DFT results

When the (100) surface plane of Al$_{5}$In$_{2}$ (C2/m, monoclinic) (t$_{film}$ = 13.4 Å) is calculated with DFT-LDA, the electron work function is 4.3 eV.
When the (11-20) surface of InGa3Sb4 (R3m) (11.2 Å film) is calculated with DFT (PBE), the calculated energy band gap is 0.5 eV. As measured, bulk Ga0.75In0.25Sb (alloy, F-43m) has a band gap of 0.5 eV (polycrystal, 300 K, electrical and optical).
We ran DFT (PBE) on Fe substituting for W in WPtS3Te (P3m1) (1 in 4) and found that its density of states within about 0.4 eV of the Fermi energy is 0.650 states/eV per atom, its cell spin magnetic moment is 0.000 Bohr magnetons and its largest on-site spin moment is 0.000 Bohr magnetons.
We ran SevenNet-l3i5+D3(BJ) (machine-learned potential) on Br$_{8}$TaY (P2, monoclinic) and found that its K$_{0}$ is 12 GPa.
We ran DFT (r2SCAN) on a neutral In vacancy (next to 4 P) in In2Al2P3As (R3m) (32-atom cell) and found that its average outward displacement of the defect's nearest neighbors is -0.111 Å and its maximum atomic displacement in the host lattice is 0.193 Å.
When MgNa$_{2}$O$_{4}$Si (Pc, monoclinic) is calculated with HSE06@PBE, the calculated largest energy gap near the Fermi level is 5.415 eV and the calculated E$_{LUMO}$ − E$_{HOMO}$ is 5.415 eV.
We ran DFT (r2SCAN) on the point defect Bi$_{Sb}$ in aurostibite (AuSb$_{2}$) (1/16 substitution) and found that its density of states within about 0.4 eV of the Fermi energy is 0.395 states/eV per atom.
We ran r2SCAN+D3(BJ) on the (11-20) surface of InAl2N2As (P3m1) (7.0 Å film) and found that its specific surface energy is 0.8 J/m².
We ran PBE+D3(BJ) on the point defect Cl$_{Se}$ (site 1 of 6) in ordered PtS$_{0.5}$Se$_{1.5}$ (P3m1, trigonal) (1/18 substitution) and found that its density of states within about 0.4 eV of the Fermi energy is 0.271 states/eV per atom.
When Ge$_{3}$Si$_{2}$Sn (P1, triclinic) is calculated with PET-OMat-S (machine-learned potential), the volume per atom is 24 Å3/atom.
We ran DFT-LDA on the point defect Pt$_{i}$ (q = 0) in PtTe$_{2}$ (P-3m1, trigonal) (supercell size: 27 atoms) and found that its density of states within about 0.4 eV of the Fermi energy is 0.436 states/eV per atom.
When the (110) surface plane of SSn (Pnma, orthorhombic) (t$_{film}$ = 5.6 Å) is calculated with DFT (PBEsol), the average nearest-neighbour interatomic distance is 2.511 Å, the film thickness measured between the outermost atomic centers is 4.416 Å and the minimum interatomic distance is 2.388 Å.
We ran PBE+D3(BJ) on the (11-20) surface plane of CdS$_{2}$SeZn$_{2}$ (P3m1, trigonal) (t$_{film}$ = 3.9 Å) (remark: doubtful: it includes the strain energy of another functional's geometry) and found that its specific surface energy is 0.4 J/m².
When a 2D sheet of 4H-S$_{2}$Sn (2L) is calculated with HSE06@PBE, the ionisation energy is 7.3 eV. When S2Sn (P-3m1) is measured, the ionisation energy is 6.54 eV.
When the (100) facet of Be1 Cd1 P4 Sn2 (I-4) (11.3 Å film) is calculated with DFT (r2SCAN), the ionisation energy is 5.1 eV.
When the (100) surface plane of ordered CdS$_{0.6}$Te$_{0.4}$ (I-4m2, tetragonal) (t$_{film}$ = 6.6 Å) is calculated with PET-OMat-S (machine-learned potential), the specific surface energy is 0.3 J/m².
We ran DFT (PBEsol) on the (10-10) surface plane of CGeSn$_{2}$ (P6$_{3}$mc, hexagonal) (t$_{film}$ = 10.1 Å) and found that its specific surface energy is 0.6 J/m².
When the (001) surface plane of ordered Ge$_{0.5}$Si$_{0.5}$O$_{2}$ (P2$_{1}$, monoclinic) (t$_{film}$ = 7.1 Å) is calculated with DFT (PBE), the specific surface energy is 1.4 J/m².
When the (010) surface plane of ordered Sc$_{0.75}$Al$_{0.25}$N (C2/m, monoclinic) (t$_{film}$ = 4.6 Å) is calculated with HSE03, the electron affinity is 2.8 eV.
When the (010) surface plane of AlAsGa$_{2}$P$_{2}$ (Imm2, orthorhombic) (t$_{film}$ = 7.8 Å) is calculated with DFT (r2SCAN), the electron affinity is 4.2 eV.
When the (010) surface plane of CHfN$_{2}$Zr$_{2}$ (Immm, orthorhombic) (t$_{film}$ = 6.9 Å) is calculated with WC, the density of states within about 0.2 eV of the Fermi energy is 0.231 states/eV per atom.
When the point defect Cd$_{Au}$ in hcp Au (1/36 substitution) is calculated with DFT (PBE), the density of states within about 0.4 eV of the Fermi energy is 0.289 states/eV per atom.
When Al substituting for Sn (next to 3 Si and 1 Sn) in Sn2Ge3Si3 (P1) (1 in 8) is calculated with DFT (PBE), the lattice parameter a is 4.124 Å, the b-axis lattice constant is 7.167 Å, the c is 7.175 Å, the average bond length at the dopant site (4 nearest neighbors) is 2.507 Å and the change in cell volume per atom is -1.213 %.
We ran DFT (PBEsol) on ordered Ta$_{0.5}$Nb$_{0.5}$P$_{2}$ (Cm, monoclinic) and found that its lattice parameter a is 8.823 Å, its b-axis lattice constant is 3.245 Å and its c is 7.479 Å.